We ran DFT (PBEsol) on TaIr (space group #123) and found that its lowest ω_opt(Γ) (< 0 if imaginary) is 126.2 cm⁻¹.

When BeZn2CdSeTe3 (space group #6) (at a pressure of 4 GPa) is calculated with r2SCAN meta-GGA, the lowest ω_opt(Γ) (< 0 if imaginary) is 31.66 cm⁻¹, the average electronic part of the relative permittivity is 7.263 and the long-wavelength index of refraction (isotropic average) is 2.695.

When Ga4AlP4As (space group I-4m2) is calculated with r2SCAN meta-GGA, the lowest ω_opt(Γ) (< 0 if imaginary) is 74.79 cm⁻¹.

We ran DFT (PBEsol) on Al2B3P4Sb (space group #160) (with the lattice vectors of Al2B3P4As) and found that its lowest ω_opt(Γ) (< 0 if imaginary) is 58.46 cm⁻¹.

When FrCsPb2F6 (space group #225) (-2.4% biaxial strain parallel to (111), zero out-of-plane strain) is calculated with HSE06 hybrid DFT, the lowest ω_opt(Γ) (< 0 if imaginary) is -72.58 cm⁻¹.

We ran r2SCAN meta-GGA on B2AsSb (space group #160) (under uniaxial strain of -3% in the [1-100] direction) and found that its lowest ω_opt(Γ) (< 0 if imaginary) is 115.2 cm⁻¹, its directionally averaged lattice thermal conductivity κL at room temperature is 317.9 W m⁻¹ K⁻¹, its κL (⊥ c, 300 K) is 374.0 W m⁻¹ K⁻¹, its κL along the c axis at room temperature is 205.6 W m⁻¹ K⁻¹ and its isotropic average of the lattice thermal conductivity tensor at room temperature in the absence of isotopic disorder is 411.1 W m⁻¹ K⁻¹.

When CsBa2O6At (space group #148) (with the lattice vectors of RbBa2O6At) is calculated with HSE06 hybrid DFT, the lowest ω_opt(Γ) (< 0 if imaginary) is 73.81 cm⁻¹.

We ran DFT (PBEsol) on CdZn5S4Se2 (space group P3m1) and found that its lowest ω_opt(Γ) (< 0 if imaginary) is 31.32 cm⁻¹, its average electronic part of the relative permittivity is 6.579, its directionally averaged lattice thermal conductivity κL at room temperature is 9.101 W m⁻¹ K⁻¹, its κL (⊥ c, 300 K) is 10.12 W m⁻¹ K⁻¹, its isotropic average of the lattice thermal conductivity tensor at room temperature in the absence of isotopic disorder is 9.441 W m⁻¹ K⁻¹ and its long-wavelength index of refraction (isotropic average) is 2.565.

We ran HISS on InSnSb2 (space group #65) and found that its lowest ω_opt(Γ) (< 0 if imaginary) is -148.3 cm⁻¹.

When Mg2ZrRh4In (space group P4/mmm) is calculated with DFT (PBEsol), the lowest ω_opt(Γ) (< 0 if imaginary) is 111.0 cm⁻¹, the ρph(300 K) in the ab plane is 7.266 μΩ cm, the c-axis electron-phonon resistivity at room temperature is 6.491 μΩ cm, the electron-phonon mass enhancement parameter λ is 0.093 and the 300 K electron mean free path is 35.23 nm.

We ran r2SCAN meta-GGA on alpha-Sr2VO4 (space group I4/mmm) (+2% biaxial strain in the (001) plane) and found that its lowest ω_opt(Γ) (< 0 if imaginary) is 120.8 cm⁻¹.

When Pd4Sn (space group #65) is calculated with vdW-DF, the lowest ω_opt(Γ) (< 0 if imaginary) is 90.58 cm⁻¹.